Computed values

amorphous SiO2 with 4.1 OH per nm², H2 adsorbed on a full inhibitor layer of butylphosphonic acid (bound by BuPO3H2 + OH* → PC4H10O3* + H2O; 3.4 per nm²), 1.45 nm² cell | transition-state theory on r2SCAN+rVV10 (remark: this method missed its lab check on layers' densities and losses; one patch of a glass that a learned potential made; the slab has a lower form) | log10 of the rate constant of molecular desorption in s⁻¹ (350 °C) 13.1 | log10 of the rate constant of molecular desorption in s⁻¹ (450 °C) 13.1